First-principles data

With DFT-r2SCAN, we obtain for an O atom (bonded to 1 In, 1 Ga and 1 Zn; to 2 In, 1 Ga and 1 Zn without the defect; 2.86 Å from the defect) at interstitial H (charge -1; as H on metal; nearest metals In at 1.9 Å, In at 2.0 Å, Zn at 3.3 Å, Zn at 3.3 Å and Ga at 3.3 Å) in amorphous InGaZnO4 (remark: such values missed their lab check; a learned potential made the glass; usually not the lowest form at this charge) a ¹⁷O quadrupolar coupling constant C_Q of 4.87 MHz and a η (EFG) of 0.37.
With HSE06 on r²SCAN geometries, we obtain for an O atom (neighbours Ga at 1.86 Å (which has 4 O), Ga at 1.88 Å (5 O), Ga at 2.00 Å (6 O); H at 2.19 Å; 2.19 Å from the defect) at an O vacancy holding two H (charge 0; as two H on metals; the missing O was bonded to 4 Ga; nearest metals Ga at 1.8 Å, Ga at 2.1 Å, Ga at 2.2 Å, Ga at 2.3 Å and Ga at 3.2 Å) in amorphous Ga2O3 (remark: such values missed their lab check; a learned potential made the glass) a ¹⁷O quadrupolar coupling constant C_Q of 5.26 MHz and a η (EFG) of 0.43.
Calculations on an O atom (neighbours In at 2.08 Å (which has 5 O), In at 2.09 Å (6 O), In at 2.21 Å (5 O); 3.62 Å from the defect) at an O vacancy holding one H (charge +1; as H on metal; the missing O was bonded to 3 In; nearest metals In at 2.1 Å, In at 2.3 Å, In at 3.1 Å, In at 3.7 Å and In at 3.9 Å) in In2O3 in the amorphous state with LAK on r²SCAN geometries (remark: such values missed their lab check; a learned potential made the glass; includes a lasting rearrangement of the glass) yield a ¹⁷O quadrupolar coupling constant C_Q of 4.33 MHz and a η (EFG) of 0.37.
With DFT-r2SCAN, we obtain for an O atom (bonded to 2 In, 1 Ga and 1 Zn; 3.11 Å from the defect) at an O vacancy (charge +2; the missing O was bonded to 3 In and 1 Zn; nearest metals In at 2.1 Å, In at 2.4 Å, Zn at 2.5 Å, In at 2.8 Å and Zn at 3.1 Å) in amorphous 2:1:1 indium-gallium-zinc oxide (remark: such values missed their lab check; a learned potential made the glass; includes a lasting rearrangement of the glass; the sign means little, as η is near 1) a ¹⁷O quadrupolar coupling constant C_Q of -2.13 MHz and a η (EFG) of 0.91.
With HSE06 on r²SCAN geometries, we obtain for an O atom (bonded to 3 In at 2.06 to 2.18 Å) (the lower in coupling of 2 such) in amorphous 10:1:1 indium-gallium-zinc oxide (no defects, quench #1) (remark: such values missed their lab check; a learned potential made the glass) a ¹⁷O quadrupolar coupling constant C_Q of -4.23 MHz.
With DFT-r2SCAN, we obtain for an O atom (bonded to 2 In and 1 Ga; 2.19 Å from the defect) at an O vacancy holding one H (charge -1; as H on metal; the missing O was bonded to 4 In; nearest metals In at 2.0 Å, In at 2.1 Å, In at 2.2 Å, In at 2.8 Å and Ga at 3.3 Å) in indium gallium oxide (amorphous, 1 In per 2 Ga) (remark: such values missed their lab check; a learned potential made the glass; metals trap two of the electrons, and in HSE06 such forms are almost never as stable as charge +1) a ¹⁷O quadrupolar coupling constant C_Q of 5.33 MHz and a η (EFG) of 0.54.